CoBi2O6 [P-31m], +2.4% uniaxial strain along [0001], other dimensions held
functional: LDA+U
density of electronic states g(E) within roughly 0.2 eV on either side of the Fermi level: 0.189 states/eV per atom
spin polarization ratio near the Fermi energy: -94.08 %
largest atomic spin magnetic moment: 2.671 Bohr magnetons

Nb3CN2 [P-62m]
functional: PET-OMAD-S (machine-learned potential)
elastic constant C44: 159.7 GPa
polycrystalline Poisson's ratio ν (Hill average): 0.247
v_L (polycrystal): 8.012 km s⁻¹
isotropic aggregate V_S: 4.645 km s⁻¹
elastic Debye temperature θ_D: 693.2 K

Sn6STe5 [P-3m1], at 4 GPa
functional: SG4
cell volume per atom: 27 Å3/atom

tetragonal YSi2, +1.5% biaxial strain in the (001) plane, other dimensions held
functional: PET-OMat-S (machine-learned potential)
minimum optical phonon frequency ω_min at the Γ point (imaginary modes negative): 91.67 cm⁻¹

Cd5OSe4 [I-4m2]
functional: DFT-PBEsol
Voigt–Reuss–Hill shear modulus: 14.08 GPa
Hill Young's modulus E_H: 39.11 GPa
elastic constant C11: 89.76 GPa
elastic constant C12: 45.13 GPa
elastic constant C13: 52.54 GPa

SrMg2InSn [I4mm], +1.8% shear strain between [110] and [001]
functional: hybrid DFT (HSE06)
calculated E_gap: 0.0 eV

HfAuIn [F-43m], +1% biaxial strain in the (001) plane
functional: DFT (LDA)
calculated smallest direct gap: 0.683 eV

AlB2-type CrB2, +1.5% biaxial strain in the (11-20) plane
functional: hybrid DFT (HSE06)
minimum optical phonon frequency ω_min at the Γ point (imaginary modes negative): 404.3 cm⁻¹

Cs4InF5 [I4]
functional: optB88-vdW
calculated E_gap: 3.6 eV

CdGeBi2 [I-42d], on the lattice of CdPbBi2
functional: DFT (r2SCAN)
average nearest-neighbor distance: 2.921 angstrom
Ge-site bond length averaged over the 4 nearest neighbours: 2.882 angstrom

MnTe [Cmc21], +1.6% uniaxial strain along [100]
functional: DFT-PBEsol
unit-cell edge length a: 4.450 angstrom
b-axis length: 7.317 angstrom
unit cell dimension c: 7.146 angstrom
ρ_calc: 5.211 g/cm³
average nearest-neighbor distance: 2.656 angstrom
minimum distance from Te to its nearest neighbors: 2.656 angstrom
lab value: unstrained MnTe (hexagonal, P63/mmc): density 6 g/cm³ (298 K)

SrSnSSe [Pmm2]
functional: hybrid DFT (HSE06)
unit-cell edge length a: 4.246 angstrom
b-axis length: 6.010 angstrom
unit cell dimension c: 4.459 angstrom
ρ_calc: 4.632 g/cm³
average nearest-neighbor distance: 2.867 angstrom

ordered In0.25Ga0.5Al0.25 [Pmmm]
functional: SevenNet-l3i5 (machine-learned potential)
remark: doubtful: it relaxed to a cell whose proportions differ from the given one's by over 8%
bulk modulus B: 49 GPa

Ba2Fe2Rh2BiAs3 [C2]
functional: r²SCAN+rVV10
E_form: -0.5 eV per atom

ReAg8 [I4/mmm]
functional: DFT (LDA)
remark: doubtful: it includes the strain energy of another functional's geometry
E_form: 0.4 eV per atom

IO2F [Cc]
functional: SevenNet-0+D3(BJ) (machine-learned potential)
E_form: -0.8 eV per atom

Mn2Ge [P63/mmc]
functional: SevenNet-0 (machine-learned potential)
remark: without LO-TO splitting
highest phonon wavenumber at q = 0 (without LO–TO splitting): 229 cm⁻¹

Ru2IrCuAl2 [F222]
functional: WC
density of electronic states g(E) within roughly 0.2 eV on either side of the Fermi level: 0.834 states/eV per atom

Ti2TaS5Se [P3m1], at 6 GPa
functional: r²SCAN+D3(BJ)
density of electronic states g(E) within roughly 0.2 eV on either side of the Fermi level: 0.298 states/eV per atom

ZrAuGa2 [P4/mmm], at 1.5 GPa
functional: hybrid DFT (HSE06)
remark: without LO-TO splitting
highest phonon wavenumber at q = 0 (without LO–TO splitting): 230 cm⁻¹

NbAu [Pmma]
functional: DFT-PBEsol
density of electronic states g(E) within roughly 0.2 eV on either side of the Fermi level: 0.740 states/eV per atom
Voigt–Reuss–Hill shear modulus: 66.11 GPa
Hill Young's modulus E_H: 178.9 GPa
polycrystalline Poisson's ratio ν (Hill average): 0.353
v_L (polycrystal): 4.523 km s⁻¹
isotropic aggregate V_S: 2.154 km s⁻¹

Ta8MnMo [P-1], at 7.5 GPa
functional: hybrid DFT (HSE06)
cell volume per atom: 17 Å3/atom

CuSnBi [P63mc], at 4 GPa
functional: WC
cell volume per atom: 23 Å3/atom

ordered Ge0.25Si0.75 [Pmmn], +3% biaxial strain in the (001) plane
functional: MS2
calculated smallest direct gap: 0.727 eV

Cu2FeBr4 [I-42m]
functional: DFT (LDA)
cell volume per atom: 22 Å3/atom

ilmenite-type LiAsO3
functional: DFT (r2SCAN)
mean phonon thermal conductivity κ_ph at a temperature of 300 K: 19.76 W/m·K
κ_lat ⊥ c at 300 K: 26.15 W/m·K
phonon thermal conductivity along the c-axis at 300 K: 6.978 W/m·K
average κ_L at 300 K (isotopically pure): 19.85 W/m·K

HfTaB4 [P6/mmm]
functional: hybrid DFT (HSE06)
E_form: -0.9 eV per atom

ordered AlP0.5As0.25Sb0.25 [R3m], +3% biaxial strain in the (0001) plane
functional: PET-OMAD-S (machine-learned potential)
strain energy: 17.19 meV atom⁻¹
mean in-plane stress σ_∥ (positive = tensile): 3.822 GPa

Rb2GaScO4 [P2/m]
functional: MACE-MPA-0 (machine-learned potential)
E_form: -2.2 eV per atom

GaB3Sb2As2 [Cm], +2% uniaxial strain along [010], other dimensions held
functional: DFT (r2SCAN)
remark: doubtful: differences from other cells or methods may come from unequal k-meshes, smearings or other settings; without LO-TO splitting
highest phonon wavenumber at q = 0 (without LO–TO splitting): 618 cm⁻¹

CuTi2As3 [P-4m2]
functional: DFT-PBEsol
minimum optical phonon frequency ω_min at the Γ point (imaginary modes negative): 87.15 cm⁻¹

NiAl [P213]
functional: DFT-PBEsol
remark: without LO-TO splitting
highest phonon wavenumber at q = 0 (without LO–TO splitting): 397 cm⁻¹